Within transition-state theory with Eckart tunneling on PBE0-D3(BJ)//ωB97X-D3(BJ), the gas-phase reaction Cu(C5H7O2)2 + O → Cu(CH$_{3}$C(O)CHC(CH$_{2}$)O)(C5H7O2) + OH (acac: acetylacetonate) (remark: not checked against measurements) is found to have a quartet-channel log₁₀[k$_{HPL}$/(cm³ molecule⁻¹ s⁻¹)] at 100 °C of -12.0, a quartet-channel log₁₀[k$_{HPL}$/(cm³ molecule⁻¹ s⁻¹)] at 200 °C of -11.9, a quartet-channel log₁₀[k$_{HPL}$/(cm³ molecule⁻¹ s⁻¹)] at 300 °C of -11.9 and a quartet-channel log₁₀[k$_{HPL}$/(cm³ molecule⁻¹ s⁻¹)] at 400 °C of -11.8. Ti(OH)$_{3}$Br + H$_{2}$O → Ti(OH)$_{4}$ + HBr (gas-phase protonolysis) was studied in transition-state theory with Eckart tunneling on PBE0-D3(BJ)//ωB97X-D3(BJ) (remark: the same calculation in ωB97M-V missed its lab check on rates), where its log10(k$_{∞}$/cm³ molecule⁻¹ s⁻¹) at 100 °C equals -15.8, its log10(k$_{∞}$/cm³ molecule⁻¹ s⁻¹) at 200 °C equals -15.3, its log10(k$_{∞}$/cm³ molecule⁻¹ s⁻¹) at 300 °C equals -15.0 and its log10(k$_{∞}$/cm³ molecule⁻¹ s⁻¹) at 400 °C equals -14.8. the vapor-phase conversion of WH(O)₂Cl and AlH₃ into WH₂(O)₂ and AlH₂Cl by exchange of ligands was studied in transition-state theory with Eckart tunneling on PW6B95-D3(BJ)//ωB97X-D3(BJ) (remark: not checked against measurements; in ωB97M-V at 300 °C it's limited by collisions, so only an upper bound; overstated, as the saddle lies below the reactants; the pair may be trapped as a complex), where its log10(k$_{∞}$/cm³ molecule⁻¹ s⁻¹) at 100 °C equals -9.4, its log10(k$_{∞}$/cm³ molecule⁻¹ s⁻¹) at 200 °C equals -9.3, its log10(k$_{∞}$/cm³ molecule⁻¹ s⁻¹) at 300 °C equals -9.3 and its log10(k$_{∞}$/cm³ molecule⁻¹ s⁻¹) at 400 °C equals -9.3. Within transition-state theory with Eckart tunneling on PBE0-D3(BJ)//ωB97X-D3(BJ), the gas-phase oxygen atom transfer reaction CoCl$_{2}$ + N$_{2}$O → CoOCl$_{2}$ + N$_{2}$ (remark: the same calculation in ωB97M-V missed its lab check on rates; a far lower saddle may exist) is found to have a log10(k$_{∞}$/cm³ molecule⁻¹ s⁻¹) at 100 °C of -32.7, a log10(k$_{∞}$/cm³ molecule⁻¹ s⁻¹) at 200 °C of -28.2, a log10(k$_{∞}$/cm³ molecule⁻¹ s⁻¹) at 300 °C of -25.3 and a log10(k$_{∞}$/cm³ molecule⁻¹ s⁻¹) at 400 °C of -23.1. Within transition-state theory with Eckart tunneling on ωB97M-V//ωB97X-D3(BJ), the gas-phase protolysis Ru(acac)2(CO)2 + N2H4 → Ru(NH2NH)(acac)(CO)2 + Hacac (Hacac: acetylacetone (enol), acac: acetylacetonate) (remark: this method missed its lab check on rates) is found to have a log10(k$_{∞}$/cm³ molecule⁻¹ s⁻¹) at 100 °C of -27.1, a log10(k$_{∞}$/cm³ molecule⁻¹ s⁻¹) at 200 °C of -24.5, a log10(k$_{∞}$/cm³ molecule⁻¹ s⁻¹) at 300 °C of -22.7 and a log10(k$_{∞}$/cm³ molecule⁻¹ s⁻¹) at 400 °C of -21.4. the reaction of Ti(CH$_{3}$)Cl$_{3}$ with SiH$_{2}$Cl$_{2}$ to form Ti(SiHCl$_{2}$)(CH$_{3}$)Cl$_{2}$ and HCl in the gas phase was studied in transition-state theory with Eckart tunneling on ωB97M-V//ωB97X-D3(BJ) (remark: not checked against measurements), where its log10(k$_{∞}$/cm³ molecule⁻¹ s⁻¹) at 100 °C equals -42.0, its log10(k$_{∞}$/cm³ molecule⁻¹ s⁻¹) at 200 °C equals -36.3, its log10(k$_{∞}$/cm³ molecule⁻¹ s⁻¹) at 300 °C equals -32.6 and its log10(k$_{∞}$/cm³ molecule⁻¹ s⁻¹) at 400 °C equals -29.9. Within transition-state theory with Eckart tunneling on PBE0-D3(BJ)//ωB97X-D3(BJ), the gas-phase abstraction Ru(MeCp)2 + OH → Ru(cyclo[C(CH2)CHCHCHCH])(MeCp) + H2O (remark: not checked against measurements; overstated, as the saddle lies below the reactants) is found to have a log10(k$_{∞}$/cm³ molecule⁻¹ s⁻¹) at 100 °C of -10.2, a log10(k$_{∞}$/cm³ molecule⁻¹ s⁻¹) at 200 °C of -10.7, a log10(k$_{∞}$/cm³ molecule⁻¹ s⁻¹) at 300 °C of -11.1 and a log10(k$_{∞}$/cm³ molecule⁻¹ s⁻¹) at 400 °C of -11.3. Within transition-state theory with Eckart tunneling on r²SCAN-D4//ωB97X-D3(BJ), the gas-phase abstraction Rh(Me-amd)(CO)$_{2}$ + O → Rh(CH$_{3}$NC(CH$_{3}$)NCH$_{2}$)(CO)$_{2}$ + OH (Me-amd: N,N'-dimethylacetamidinate) (remark: not checked against measurements; in ωB97M-V at 300 °C it's limited by collisions, so only an upper bound; overstated, as the saddle lies below the reactants; the pair may be trapped as a complex) is found to have a log10(k$_{∞}$/cm³ molecule⁻¹ s⁻¹) at 100 °C of -9.2, a log10(k$_{∞}$/cm³ molecule⁻¹ s⁻¹) at 200 °C of -9.2, a log10(k$_{∞}$/cm³ molecule⁻¹ s⁻¹) at 300 °C of -9.2 and a log10(k$_{∞}$/cm³ molecule⁻¹ s⁻¹) at 400 °C of -9.1. Within transition-state theory with Eckart tunneling on r²SCAN-D4//ωB97X-D3(BJ), the vapor-phase conversion of Mo(CO)₅ into MoH(SH)(CO)₅ via H₂S oxidative addition (remark: the same calculation in ωB97M-V missed its lab check on rates; overstated, as the saddle lies below the reactants; may be far slower at low pressure) is found to have a log10(k$_{∞}$/cm³ molecule⁻¹ s⁻¹) at 100 °C of -13.3, a log10(k$_{∞}$/cm³ molecule⁻¹ s⁻¹) at 200 °C of -13.2, a log10(k$_{∞}$/cm³ molecule⁻¹ s⁻¹) at 300 °C of -13.0 and a log10(k$_{∞}$/cm³ molecule⁻¹ s⁻¹) at 400 °C of -12.9. the gas-phase protolysis Pt(CH3)(cod)Cl + HCl → Pt(cod)Cl2 + CH4 (cod: 1,5-cyclooctadiene) was studied in transition-state theory with Eckart tunneling on ωB97M-V//ωB97X-D3(BJ) (remark: this method missed its lab check on rates), where its log10(k$_{∞}$/cm³ molecule⁻¹ s⁻¹) at 100 °C equals -25.9, its log10(k$_{∞}$/cm³ molecule⁻¹ s⁻¹) at 200 °C equals -23.4, its log10(k$_{∞}$/cm³ molecule⁻¹ s⁻¹) at 300 °C equals -21.7 and its log10(k$_{∞}$/cm³ molecule⁻¹ s⁻¹) at 400 °C equals -20.5. Within transition-state theory with Eckart tunneling on PBE0-D3(BJ)//ωB97X-D3(BJ), GeCl(NH$_{2}$)$_{3}$ + NH$_{3}$ → Ge(NH$_{2}$)$_{4}$ + HCl (gas-phase protonolysis) (remark: the same calculation in ωB97M-V missed its lab check on rates) is found to have a log10(k$_{∞}$/cm³ molecule⁻¹ s⁻¹) at 100 °C of -19.9, a log10(k$_{∞}$/cm³ molecule⁻¹ s⁻¹) at 200 °C of -17.9, a log10(k$_{∞}$/cm³ molecule⁻¹ s⁻¹) at 300 °C of -16.7 and a log10(k$_{∞}$/cm³ molecule⁻¹ s⁻¹) at 400 °C of -16.1. Within transition-state theory with Eckart tunneling on PBE0-D3(BJ)//ωB97X-D3(BJ), CrO$_{2}$Cl$_{2}$ + N$_{2}$H$_{4}$ → CrO$_{2}$(NH$_{2}$NH)Cl + HCl (gas-phase protonolysis) (remark: the same calculation in ωB97M-V missed its lab check on rates) is found to have a log10(k$_{∞}$/cm³ molecule⁻¹ s⁻¹) at 100 °C of -17.2, a log10(k$_{∞}$/cm³ molecule⁻¹ s⁻¹) at 200 °C of -16.7, a log10(k$_{∞}$/cm³ molecule⁻¹ s⁻¹) at 300 °C of -16.4 and a log10(k$_{∞}$/cm³ molecule⁻¹ s⁻¹) at 400 °C of -16.1. Within transition-state theory with Eckart tunneling on CCSD(T)//ωB97X-D3(BJ), In(CH$_{3}$O)(CH$_{3}$)$_{2}$ + CH$_{3}$OH → In(CH$_{3}$O)$_{2}$(CH$_{3}$) + CH$_{4}$ (gas-phase protonolysis) (remark: the same calculation in ωB97M-V missed its lab check on rates; its basis overbinds saddles with such heavy atoms, so the barrier is probably too low) is found to have a log10(k$_{∞}$/cm³ molecule⁻¹ s⁻¹) at 100 °C of -21.3, a log10(k$_{∞}$/cm³ molecule⁻¹ s⁻¹) at 200 °C of -20.0, a log10(k$_{∞}$/cm³ molecule⁻¹ s⁻¹) at 300 °C of -19.0 and a log10(k$_{∞}$/cm³ molecule⁻¹ s⁻¹) at 400 °C of -18.3. the gas-phase protolysis Ni(CH2CHCH2)Cp + HBr → Ni(CH2CHCH2)Br + CpH was studied in transition-state theory with Eckart tunneling on ωB97M-V//ωB97X-D3(BJ) (remark: this method missed its lab check on rates), where its log10(k$_{∞}$/cm³ molecule⁻¹ s⁻¹) at 100 °C equals -21.4, its log10(k$_{∞}$/cm³ molecule⁻¹ s⁻¹) at 200 °C equals -19.7, its log10(k$_{∞}$/cm³ molecule⁻¹ s⁻¹) at 300 °C equals -18.6 and its log10(k$_{∞}$/cm³ molecule⁻¹ s⁻¹) at 400 °C equals -17.8. the gas-phase abstraction pathway from SiF$_{4}$ + CH$_{3}$ to SiF$_{3}$ + CH$_{3}$F was studied in transition-state theory with Eckart tunneling on r²SCAN-D4//ωB97X-D3(BJ), where its log10(k$_{∞}$/cm³ molecule⁻¹ s⁻¹) at 200 °C equals -39.1. gas-phase ligand exchange between Ti(CH$_{3}$)I$_{3}$ and Al(CH$_{3}$)$_{3}$ to form Ti(CH$_{3}$)$_{2}$I$_{2}$ and Al(CH$_{3}$)$_{2}$I was studied in transition-state theory with Eckart tunneling on PW6B95-D3(BJ)//ωB97X-D3(BJ) (remark: not checked against measurements; a lower saddle may exist; overstated, as the saddle lies below the reactants), where its log10(k$_{∞}$/cm³ molecule⁻¹ s⁻¹) at 100 °C equals -13.5, its log10(k$_{∞}$/cm³ molecule⁻¹ s⁻¹) at 200 °C equals -13.8, its log10(k$_{∞}$/cm³ molecule⁻¹ s⁻¹) at 300 °C equals -14.0 and its log10(k$_{∞}$/cm³ molecule⁻¹ s⁻¹) at 400 °C equals -14.1.